aqueous-phase reaction of HF, aided by H3O⁺, with the silicon nitride model compound Si(NH2)3-NHSiF3 to break the Si–N bond, associative mechanism, not the lowest pathway located, 3 additional explicit waters, preformed etchant complex at 1 mol/L by LC-ωPBE-D3(BJ)/SMD//B3LYP-D4 (remark: this method missed its lab check; ωB97M-V's Si-N barriers are far below those from measured etch rates) → Gibbs free energy of activation ΔG‡ at 25 °C for the greatest climb from the reactants or any previously reached minimum 91.5 kJ mol⁻¹
MoOI on the Si-terminated (110) surface of Mo3Si by rev-vdW-DF2 → minimum adsorbate–surface Mo–Si distance 2.45 Å, shortest adsorbate-surface Mo-Mo bond length 2.66 Å, minimum adsorbate–surface I–Mo distance 3.01 Å, minimum adsorbate–surface O–Si distance 1.75 Å, minimum adsorbate–surface O–Mo distance 2.25 Å, molybdenum–iodine bond length in the adsorbate 2.81 Å
layered hexagonal Al0.83Sc0.17N doped with 2.08 cat% Lu, held flat, 0 GPa, Al39Sc8LuN48 quasirandom supercell, single configuration by HSE06 on r2SCAN+rVV10 geometries (remark: not checked against measurements) → ΔE vs. wurtzite (B4) 140.3 meV per formula unit
cubic copper (Cu) in Fm-3m, Mn substituting for Cu at the unstable stacking fault for 1/6[11-2] slip on (111) by RPBE on r2SCAN geometries (remark: not checked against measurements) → segregation energy at the site closest to the fault plane (negative = bound) -0.014 eV
c-boron nitride, P substituting for B (PB) by G0W0 from r2SCAN + r2SCAN relaxation energies (remark: an unsure finite-size correction; the host's gap may be too narrow; not converged with the cell's size; not checked against measurements) → E(2+/+) - E_VBM 4.75 eV
(110)-oriented germanium in which every top surface atom carries one H atom, etch step (*Ge)(*GeH)2GeH + HF(g) + NH3(g) → (*Ge)(*GeH)2GeF + H2(g) + NH3(g) (HF replacing H, with NH3 as the proton's relay), cell area 1.36 nm² by transition-state theory on HSE06-D3(BJ)//r2SCAN+rVV10 with a ωB97M-V cluster correction (remark: r2SCAN+rVV10 missed its lab check on barriers) → common logarithm of the rate coefficient in s⁻¹ for crossing the barrier from the adsorbed state at 25 °C -15.1, common logarithm of the rate coefficient in s⁻¹ for crossing the barrier from the adsorbed state at 250 °C -3.7, common logarithm of the rate coefficient in s⁻¹ for crossing the barrier from the adsorbed state at 600 °C 2.4
amorphous TiO2 with 4.1 OH/nm², tricarbonyl(trimethylenemethane)ruthenium adsorbed on a full inhibitor layer of bis(dimethylamino)dimethylsilane (bound by SiMe2(NMe2)2 + H* → SiC4H12N* + C2H7N; 2.0 per nm²), less one molecule per cell,, surface cell area 1.46 nm² by optB88-vdW//r2SCAN+rVV10 (remark: not checked against measurements; one patch of a glass that a learned potential made) → ΔE_ads for the molecularly adsorbed state (negative = stable) -0.94 eV
SiH3(NEt2) adsorbed on bare NiAl(110), coverage 1.08 per nm², intact by vdW-DF2 → shortest Si-Ni bond length between adsorbate and surface 2.34 Å
InGaZnO4 quenched into the amorphous state at 270 K ps⁻¹, O atom (bonded to 1 In, 2 Ga and 1 Zn; 2.96 Å from the defect) at interstitial H (charge -1; as H on metal; nearest metals Zn at 1.7 Å, In at 1.9 Å, Zn at 2.6 Å, Ga at 2.8 Å and Ga at 3.0 Å) by LAK on r2SCAN geometries (remark: such values missed their lab check; a learned potential made the glass; usually not the lowest form at this charge) → ¹⁷O quadrupole coupling C_Q (eQV_zz/h) 2.40 MHz
SiCl(ads) on δ-Ni2Si(100), Ni termination, axes chosen so that b < a < c, supercell area of 1.05 nm² by r2SCAN+rVV10//rev-vdW-DF2 (remark: not checked against measurements; the surface itself rearranges; at best metastable in rev-vdW-DF2) → adlayer energy of formation normalized per adsorbate, 12.4 adsorbates per nm², reference gases SiH4, HCl and H2 -1.07 eV
amorphous Al2O3 with 7.2 F atoms/nm², surface Al atom (bonded to F and 4 O, and to Cl of the adsorbate; 1.8 Å below the adsorbate-free surface's top heavy atom) beside intact adsorbed HCl, surface coverage 0.90 nm⁻² by PBEsol ΔSCF on r2SCAN+rVV10 geometries (remark: its lab check passed, but had no case like this; one small patch, and a learned potential made the glass; the surface is metastable, as it has a lower form; its calibration, in a metal, may not carry over; a bond of the surface opens) → BE(Al 2p3/2) relative to E_vac of the surface prior to adsorption (single-line experimental calibration) 81.59 eV
distorted cubic TaN(100) without adsorbates, Si atom (bonded to N and 3 C; one of 2 alike) of intact adsorbed SiMe3(NHSiMe3), surface coverage 0.65 nm⁻² by r2SCAN+rVV10 (remark: the thin slab distorts; the surface is metastable, as it has a lower form; at best metastable, as a reacted form is lower) → interatomic distance between bonded Si and N atoms 1.80 Å, shortest Si-C bond distance 1.86 Å, largest bond length d(Si–C) 1.87 Å, z − z(top heavy atom of the adsorbate-free surface) 2.9 Å
unsupported 5-cation-layer HfO2 (111) slab cleaved from the monoclinic P21/c phase, 1 O replaced by 2 F apiece on each surface per 49 Å² cell by one-shot HSE06 on r2SCAN+rVV10 orbitals and geometries (remark: not checked against measurements) → surface formation energy (mean of both faces, relative to the crystal and free HF and H2O at 0 K) 0.61 J/m^2, total energy referenced to the monoclinic (P21/c) bulk crystal and isolated HF and H2O at T = 0 K 186.4 meV per cation, total-energy change per oxygen atom of the bare film replaced by 2 F, with uptake of HF and release of H2O (exothermic if negative) -2.233 eV, shift in bulk-based ionization potential from the bare-slab value (averaged over both surfaces) 0.67 eV
hydrogen-passivated Si0.5Ge0.5(100)-2×1 surface with a single H bonded to every dimer atom, etch step (*Si)2(*SiH)Ge(OH) + H2O(g) + H2O(g) → (*Si)(*SiH)Ge(OH)2 + *SiH + H2O(g) (H2O breaking the Ge-Si back bond, with a second H2O as the proton's relay), attack on the 2.41 Å bond of the Ge with pre-reaction bonds to O (1.81 Å) and Si (2.40, 2.41, 2.46 Å), in a cell of 1.22 nm² by HSE06-D3(BJ)//r2SCAN+rVV10 with a ωB97M-V cluster correction (remark: r2SCAN+rVV10 missed its lab check on barriers; one random arrangement of the alloy) → activation barrier relative to the adsorbed reactants 2.34 eV, ΔETS vs. isolated reactants 1.42 eV, reverse barrier from the adsorbed products 1.59 eV
free-standing ZrO2 slab (parent phase: polar orthorhombic Pca21, orientation: (001), cation layers: 6), c as polar axis, F⁻ bound to the positive polar surface and F on O sites of the negative one, areal density 1 per 27 Å² each by HSE06 on r2SCAN+rVV10 geometries (remark: this method missed its lab check; the k-mesh can miss a band edge) → depth of the bulk valence band maximum below the vacuum level of the positive polar face 7.33 eV, ionisation energy I from bulk Ev at the surface with negative bound charge 8.38 eV
shorted FeCAP made of (111)-oriented Pca21 Hf0.5Zr0.5O2 and Ru(0001) electrodes, 6 cation planes thick, ordered alloy, hcp Ru strained to fit the film, abrupt single-domain model, polarization counted from cubic fluorite, with 1/2 O removed for each outermost cation at its top interface, polarized away from the top interface by TASK on r2SCAN+rVV10 geometries (remark: not checked against measurements) → change in electron barrier height at the top interface relative to the stoichiometric interface -0.24 eV